Calculated properties

formula, space group, system, functional, remark, result, experiment
AgCu2AsS4, Pmn21, -, r²SCAN, -, net spin moment 0.00 Bohr magnetons per atom, -
Ti2TaC3, Pnma, dilute Al solute, r²SCAN, -, dissolution energy of aluminum 0.79 eV; Al solution enthalpy at saturation 1.18 eV; misfit volume of Al -0.9 Å^3, -
PrPd₃Zn₂, #191, (202̄1) surface plane, r²SCAN, -, E_surf 1.30 J/m^2, -
Hf₃NiSi₃, #12, -, r²SCAN, -, bulk modulus B0 170 GPa, -
K₂(H₃PO₄)(SeO₄), #7, (212̄) surface plane, r²SCAN, -, E_surf 0.25 J/m^2, -
BeGa₂Te₄, #82, -, G0W0 from r²SCAN (with r²SCAN's spin-orbit coupling added), -, computed G0W0+SOC direct band gap 1.90 eV; computed G0W0+SOC direct–fundamental gap difference 0.28 eV, -
CrCl₂F, #71, -, r²SCAN+U+rVV10, -, largest atom-resolved magnetic moment 2.41 μ_B; Js 0.00 T; energy of the lowest non-ferromagnetic order relative to the ferromagnetic state -21 meV per magnetic atom, -
Ti₄₇WIn₁₆, #8, -, r²SCAN, -, formation energy per atom -0.18 eV atom⁻¹, -
CaTi₄(PO₄)₆, #148, -, HSE, -, computed band gap 4.64 eV, -
ScHfTaO₆, #150, -, r²SCAN, -, computed direct band gap 4.36 eV, -
Ge2N3H, Cmc21, -, "HSE06 with spin-orbit coupling where it matters, at 300 K", -, conduction-band DOS effective mass from HSE06 0.31 mₑ, -
Zr₅Zn₃₉, #12, -, r²SCAN, -, minimum site-exchange energy of two unlike atoms 2.07 eV, -
Ta₂NiAs, #11, "(012) surface plane, without spin polarization", r²SCAN, -, E_vac − EF 4.32 eV, -
Co₂Ga, #62, -, r²SCAN, -, density ρ 8.71 g/cm³; formation energy with respect to competing phases 62 meV atom⁻¹; atomisation energy per atom 4.16 eV atom⁻¹; DOS(EF) 0.36 per eV per atom, -
Mn₇Sb₁₀O₁₈Br₈, #2, -, r²SCAN+U+rVV10, -, interlayer sliding barrier 6.96 meV Å⁻², -
PdIn2, Fm-3m, (110) surface, r²SCAN+rVV10, -, E_surf 1.10 J/m^2, -
BaNi₃As₂, #12, "(111) surface plane, without spin polarization", r²SCAN, -, E_surf 0.82 J/m^2, -
Nb₂MoO₈, #1, point defect Ru_Mo, "the study of a defect (r²SCAN, along one configuration coordinate)", -, full width at half maximum of the defect emission at 300 K 0.60 eV; total Huang-Rhys (HR) factor of the defect centre 9.0, -
karrooite (MgTi₂O₅), -, -, DD-r²SCANH, -, computed band gap 5.20 eV, band gap 3.6 eV (298 K)
Ba₂Ca₂As₂O, #139, -, "the study of doping limits (r²SCAN+rVV10, against HSE06's band edges)", -, n-type doping limit (E_CBM − EF) -1.40 eV; p-type doping limit above the VBM -0.58 eV; lesser of the p-type doping limit above EV and the n-type doping limit below EC -1.40 eV, -
TiNi₄As₂, #136, -, r²SCAN, -, density ρ 8.12 g/cm³; formation energy with respect to competing phases 43 meV atom⁻¹; atomisation energy per atom 4.58 eV atom⁻¹; DOS(EF) 0.72 per eV per atom, -
Y₃Zr₂N₄, #12, neutral point defect v_N, r²SCAN, -, change in net magnetic moment per vacancy 0.00 μ_B, -
Sc₅Ge₃, #193, -, GGA-PBEsol, -, bulk modulus B0 92 GPa, -
La2MgTiO6, P21/c, -, r²SCAN+U, -, net spin moment 0.00 Bohr magnetons per atom, -
La₂Rh₃Ge, #166, (101̄4) surface plane, r²SCAN, perhaps lowered by a distortion, E_surf 1.13 J/m^2, -
ZnGaAlO4, Imma, -, HSE, -, computed band gap 5.10 eV, -
In₂₄SnSi₂₃O₇₂, #149, -, r²SCAN, -, formation energy per atom -2.33 eV atom⁻¹, -
MgSbF₅, #14, (011) surface plane, r²SCAN, -, E_surf 0.42 J/m^2, -
Rb₁₃Ir₂₆Sb₂₆O, #87, without spin polarization, r²SCAN+rVV10, -, density ρ 9.15 g/cm³; atomisation energy per atom 4.66 eV atom⁻¹; DOS(EF) 0.261 per eV per atom, -
Zr₄Co₂Cd₂In₃, #10, -, r²SCAN, -, mean atomic volume 20.2 Å³ per atom, -
Ba(BF₄)F, #31, compare: mixture, PBEsol against the same mixture relaxed again, -, PBEsol energy relative to the mixture of competing phases 0.0 meV atom⁻¹, -
AgZn₂InS₄, #82, -, HSE06 with spin-orbit coupling, -, HSE06 direct–fundamental gap difference including SOC 0.00 eV; HSE06 band gap reduction due to spin-orbit coupling 0.01 eV, -